* In2Ga4PSb5 (Pm): r²SCAN+SOC electronic density of states near the Fermi level (within about 0.4 eV) 0.056 states/eV per atom
* ordered Hf₁.₅Zr₁.₅N₂ (Cm), O substitutional on N (site 4 of 4), 12.5% O substitution: DFT-PBEsol electronic density of states near the Fermi level (within about 0.4 eV) 0.458 states/eV per atom
* bct Sn (I4/mmm), (100) facet, film 7.9 angstroms in thickness: DFT-PBEsol (remark: doubtful) electronic density of states near the Fermi level (within about 0.4 eV) 0.704 states/eV per atom
* SiAl2 (P-3m1): WC electronic density of states near the Fermi level (within about 0.4 eV) 0.426 states/eV per atom
* ordered Fe₂Si₀.₅Ge₀.₅O₄ (F4̄3m): DFT (LDA) electronic density of states near the Fermi level (within about 0.4 eV) 0.444 states/eV per atom, spin polarization ratio near the Fermi energy -82.85 %, maximum spin magnetic moment on a single atom 3.512 μB, alloy formation enthalpy from the Fd3̄m parent compounds Fe₂SiO₄ and Fe₂GeO₄ -2.825 meV/atom
* NiSn₂Zn (P3̄m1), Ag substitutional on Zn, doped with 16.7% silver and biaxially strained by -2% in the (0001) plane: DFT-r2SCAN electronic density of states near the Fermi level (within about 0.4 eV) 0.351 states/eV per atom
* Au₅Sb (R32), Sn substitutional on Sb, substitution level 1/4: SCAN (remark: doubtful) electronic density of states near the Fermi level (within about 0.4 eV) 0.280 states/eV per atom
* CuTi₂ (I4/mmm), Mo substitutional on Ti, substitution level 1/18: optB88-vdW electronic density of states near the Fermi level (within about 0.4 eV) 0.978 states/eV per atom